Calculated properties

Crystal	Symmetry	System	Theory	Remark	Energy of formation [eV/atom]
intermetallic ZrRuCoGa	F-43m	-	PBEsol	-	-0.52
In3As2Sb	P-3m1	-	HSE06	doubtful: it includes the strain energy of another functional's geometry	-0.07
intermetallic IrNi3Cu3Al	R3m	-	r2SCAN	-	-0.06
VHf2Se6 (vanadium hafnium selenide)	P-31m	-	rVV10	-	-1.02
Ag4CdHgBr8	Amm2	-	PBEsol	-	-0.54
CaMg5As4 (calcium magnesium arsenide)	P-3m1	-	SCAN	doubtful: it includes the strain energy of another functional's geometry	-0.90
Mn7Co	R-3m	-	AM05	doubtful: it includes the strain energy of another functional's geometry	0.08
Lu3AlO6 (lutetium aluminum oxide)	Cmc21	-	r2SCAN	-	-3.75
Ga2Al3AsSb4	Cm	-	r2SCAN	-	-0.29
Sc5AlGaN7	R3m	-	r2SCAN	-	-1.77
Ta2Ti2BiSb (tantalum titanium bismuth antimonide)	I4mm	-	PET-MAD-S 1.6 (machine-learned potential)	-	0.02
intermetallic HfRhGa	P-62m	-	MACE-MPA-0 (machine-learned potential)	-	-0.85
Ta2PdNiSi4 (tantalum palladium nickel silicide)	Pm	-	LAK	doubtful: it includes the strain energy of another functional's geometry	-0.20
CaEu2Al6Ge6 (calcium europium aluminum germanide)	P-31m	-	r2SCAN	doubtful: it includes the strain energy of another functional's geometry	-0.50
cubic SrVO3	-	-	HSE06	-	-2.78
Ge5Si2C7	R3m	-	TM	doubtful: it includes the strain energy of another functional's geometry	0.52
KRuO3 (potassium ruthenium oxide)	P21/c	-	OFR2	doubtful: it includes the strain energy of another functional's geometry	-1.28
intermetallic La5Ga3	P63/mcm	-	r2SCAN	-	-0.51
Al4AsSb3	I-42m	-	PBEsol	-	-0.19
Ga4NP2Sb	Pm	-	PBEsol	-	-0.12
PbHgSe2 (lead mercury selenide)	R-3m	-	PET-OMAD-S (machine-learned potential)	-	-0.31
HfMo2Se2Te4	P3m1	-	HSE06	doubtful: it includes the strain energy of another functional's geometry	-0.66
PbHg2Zn2Se5	R3m	-	MS0	doubtful: it includes the strain energy of another functional's geometry	-0.38
YAuSnS3 (yttrium gold tin sulfide)	Cmcm	-	HSE06	doubtful: it includes the strain energy of another functional's geometry	-1.11
Pb3S2Te	P-3m1	P3m1 site ordering, fraction of unlike pairs = 17%	MACE-MPA-0 (machine-learned potential)	-	-0.49
MgAsF5	Immm	-	RPA@r2SCAN	doubtful: it includes the strain energy of another functional's geometry	-2.60
AlGa2	I4/mmm	-	r2SCAN	-	0.11
intermetallic TaNi3AlGa	Pmmm	-	MACE-MPA-0 (machine-learned potential)	-	-0.43
ZrTa2WC4 (zirconium tantalum tungsten carbide)	C2/m	-	LDA	doubtful: it includes the strain energy of another functional's geometry	-0.58
Nb3C2 (niobium carbide)	P4/mbm	-	LDA	doubtful: it includes the strain energy of another functional's geometry	-0.27
K2YAsO4	P2/m	-	LDA	doubtful: it includes the strain energy of another functional's geometry	-2.23
Li2InBiCl6	R-3	-	r2SCAN	-	-1.47